Calculated properties

CHOH* → HCO* + H* on the Al-terminated Al3Ta(110) surface was studied in rev-vdW-DF2 (remark: not checked against measurements), where its ΔrE for separately adsorbed species equals -0.19 eV.
Within optB88-vdW//rev-vdW-DF2, the elementary step MoO(NH)(OH)Cl2* → MoO(NH)(OH)Cl* + Cl* on β-Mo2N(001) (Mo/N termination) (remark: this method puts whole depositions too far uphill) is found to have a ΔrE for separately adsorbed species of -0.90 eV.
The reaction B-O + H2O → B-OH + H-O of one molecule with one B-O bond in borosilicate glass (Si30B8O72 model, Si:B = 15:4) (one representative 1.37 Å B–O bond in a 130° B–O–Si linkage, with 3 O ligands on the attacked B and 1 B and 1 Si on the leaving O) was studied in r2SCAN on r2SCAN+rVV10 geometries (remark: the same calculation in r2SCAN+rVV10 missed its lab check on reaction energies; the glass is a bond-switching model), where its ΔrE relative to the infinitely separated molecule and glass, negative if exoergic equals -0.20 eV.
The reaction MoCp2H2 → MoH(C5H5)2* + H* (MoCp2H2 = bis(cyclopentadienyl)dihydridomolybdenum) at a full inhibitor layer of acetylacetone (enol) (bound by Hacac → C5H7O2* + ½ H2; 2.7 per nm²) on clean tungsten (110) surface (lateral cell area: 1.48 nm²) was studied in rev-vdW-DF2//r2SCAN+rVV10 (remark: not checked against measurements; other bonds change too; the inhibitors move aside, over an unknown barrier), where its energy change of reaction from isolated reactants to adsorbed products equals 2.30 eV.
Within RPBE//rev-vdW-DF2, CH2C(CH)NC(CH3)NC(CH2)CH2* → CH2C(CH2)NC(CH3)NCCH2* + CH* on Ni-terminated δ-Ni2Si(100) (lattice parameters b < a < c) (remark: not checked against measurements) is found to have a ΔrE for separately adsorbed species of 0.83 eV.
Within r2SCAN+rVV10//rev-vdW-DF2, the reaction Al(CH3)3Cl* → Al(CH3)3* + Cl* on Al-terminated Al3Ti(110) (remark: this method puts whole depositions too far uphill) is found to have a ΔrE for separately adsorbed species of -0.37 eV.
scission of surface-bound CH2NC into surface-bound CH2 and CN on the Al/Co termination of CoAl(110) was studied in optB88-vdW//rev-vdW-DF2 (remark: not checked against measurements), where its ΔrE for separately adsorbed species equals -0.32 eV.
Within r2SCAN+rVV10//rev-vdW-DF2, the reaction cyclo[CCCHCHCH]* → CCHCHCHC* on Si-terminated TaSi2(10-12) (remark: not checked against measurements; the surface itself rearranges) is found to have a ΔrE for separately adsorbed species of 0.10 eV.
Within RPBE//r2SCAN+rVV10, the reaction O-Hf(NEtMe)3* → O-Hf(NEtMe)(NMeCHMe)* + HNEtMe (hydrogen transfer between ligands; following O-H* + Hf(NEtMe)4 → O-Hf(NEtMe)3* + HNEtMe; the grafted Hf is bonded to one O and one OH of the surface) on OH-terminated α-cristobalite SiO2(101), 4.9 single SiOH/nm² (1.63 nm² slab cell) (remark: not checked against measurements) is found to have an overall reaction energy to separated products, best site found of 1.17 eV.
the dissociation of adsorbed CCCC to adsorbed CCC and C on the Si termination of IrSi(011) (cell with b < a < c) was studied in RPBE//rev-vdW-DF2 (remark: not checked against measurements), where its ΔrE for separately adsorbed species equals 1.10 eV.
Within RPBE//rev-vdW-DF2, the reaction CH2C(CH)CH2* → CH2C(C)CH2* + H* on Ru(10-15) (remark: not checked against measurements) is found to have a ΔrE for separately adsorbed species of -0.77 eV.
Within rev-vdW-DF2 on r2SCAN+rVV10 geometries, the reaction Si-O + H2 → Si-H + H-O of one molecule with one Si-O bond in glassy Si2N2O (one site picked for a low-lying TS, d(Si–O) = 1.64 Å, ∠Si–O–Si = 115°, attacked Si bound to 1 O + 3 N, leaving O to 2 Si) (remark: the same calculation in r2SCAN+rVV10 missed its lab check on reaction energies; a learned potential made the glass; the attacked bond doesn't fully break) is found to have a ΔrE relative to the infinitely separated molecule and glass, negative if exoergic of 1.04 eV.
Within HSE06-D3(BJ)//r2SCAN+rVV10 with a ωB97M-V cluster correction, the reaction SiCl2(g) → SiCl2* (addition to dangling bonds; the Si atom bridges the two sites) at the two atoms of one dimer (bare Si and bare Si) on 2×1-reconstructed Si(001), otherwise H-terminated (2.36 nm² slab cell) (remark: not checked against measurements) is found to have an energy of reaction, from isolated reactants to product of -2.49 eV.
Within rev-vdW-DF2, the surface dissociation step CH3C(CH)NCHCHNC(CH2)CH3* + * → CH3C(CH)NCHCHNC(CH)CH3* + H* on Al/Ni-terminated NiAl(110) (remark: not checked against measurements) is found to have a ΔrE for separately adsorbed species of -0.13 eV.
The reaction B-C + H2O → B-OH + H-C of one molecule with one B-C bond in a-SiBCN (8 at.% H, Si28B24N54C8H10 supercell) (lowest among the bonds of this kind examined) was studied in rev-vdW-DF2 on r2SCAN+rVV10 geometries (remark: the same calculation in r2SCAN+rVV10 missed its lab check on reaction energies; the glass is a bond-switching model; this glass's gap and easiest reactions may be those of defects), where its ΔrE relative to the infinitely separated molecule and glass, negative if exoergic equals -2.27 eV.
the reaction MoH2(Cp)* → MoH2* + (Cp)* on Mo(321) was studied in rev-vdW-DF2 (remark: this method puts whole depositions too far uphill), where its ΔrE for separately adsorbed species equals -0.15 eV.
Within optB88-vdW//rev-vdW-DF2, the reaction Ru(chd)(CO)2* → Ru(chd)(CO)* + CO* on Al-terminated RuAl(100) (chd: 1,3-cyclohexadiene) (remark: this method puts whole depositions too far uphill) is found to have a ΔrE for separately adsorbed species of 0.48 eV.
the ALD surface step Cu(CH3C(CH2)CH3)* → Cu* + CH3C(CH2)CH3* on the Al-terminated θ-CuAl2(001) slab was studied in RPBE//rev-vdW-DF2 (remark: this method puts whole depositions too far uphill; the surface itself rearranges), where its ΔrE for separately adsorbed species equals 0.28 eV.
Within RPBE//rev-vdW-DF2, the reaction cyclo[CH2CH2CH2CH2CH]* → cyclo[CH2CH2CH2CHCH]* + H* on Ni/Si-terminated NiSi(010) (axes b < a < c) (remark: not checked against measurements) is found to have a ΔrE for separately adsorbed species of -0.25 eV.
The reaction Zr-O + H2 → Zr-H + H-O of one molecule with one Zr-O bond in glassy ZrO2 (a single typical 2.12 Å bond between the attacked Zr (bound to 7 O) and the leaving O (bound to 3 Zr, angles to the bond 107° and 108°)) was studied in PBE0-D3(BJ) on r2SCAN+rVV10 geometries (remark: the same calculation in r2SCAN+rVV10 missed its lab check on reaction energies; a learned potential made the glass; other bonds change too; the search is unsure in glasses with a metal; the attacked bond doesn't fully break), where its ΔrE relative to the infinitely separated molecule and glass, negative if exoergic equals 1.43 eV.
the reaction CH3NC(CH2)NCH3* → CH3NC(CH2)NCH2* + H* on Si-terminated NiSi2(111) was studied in rev-vdW-DF2 (remark: not checked against measurements), where its ΔrE for separately adsorbed species equals 0.35 eV.
Within r2SCAN+rVV10//rev-vdW-DF2, the reaction Ir(CH2CHCHCH2)(Cp)* + O* → Ir(CH2CHCHCH2)* + cyclo[CH(O)CHCHCHCH]* on Ir(111) (remark: this method puts whole depositions too far uphill) is found to have a ΔrE for separately adsorbed species of -2.72 eV.
Within optB88-vdW//rev-vdW-DF2, the surface reaction NbCl5_ads + H_ads → NbCl4_ads + HCl_ads on Si-terminated NbSi2(10-12) (remark: this method puts whole depositions too far uphill) is found to have a ΔrE for separately adsorbed species of 1.02 eV.
Within optB88-vdW//rev-vdW-DF2, the reaction N2H4* → 2 NH2* on N-terminated ε-TaN(10-11) (remark: not checked against measurements) is found to have a ΔrE for separately adsorbed species of -3.88 eV.